Formula  System  Theory  Average C–Ge bond length (3 bonds of the defect C, 64-site supercell, single k-point) [angstrom]  Total spin magnetic moment [Bohr magnetons]
Ge (germanium)  C–Sb complex (C<sub>Ge</sub>–Sb<sub>Ge</sub>), trigonal C_3v center with net charge +1, cell parameters taken from experiment  r²SCAN  2.104  0